Simulation summary

r2SCAN run on CaAsP (Cc) finished: mh* (8° from a*) = 0.30 m₀, valence-band hole effective mass at an angle of 8° to c = 0.47 m₀, hole effective mass along [010] = 1.9 m₀
r2SCAN run on V2CoPd (P4/mmm) (remark: With all its spins parallel, the crystal lies 16 meV per spin above this order in r2SCAN, which is far less than in the model. So its spins don't follow the model, and none of these values can be relied on) finished: site-averaged V spin moment (incl. induced contributions) = 0.80 μB, site-averaged Co spin moment (incl. induced contributions) = 1.21 μB
r2SCAN+rVV10 run on SrEuAuSb (F-43m) finished: computed minimum vertical gap between the valence and conduction bands = 0.27 eV, computed energy gap including spin-orbit interaction = 0.09 eV
r2SCAN run on ordered Ba0.5Sr0.5Ga (P4/mmm) finished: average QTAIM charge of Ba = 1.12 e, average QTAIM charge of Sr = 1.26 e, average QTAIM charge of Ga = -1.19 e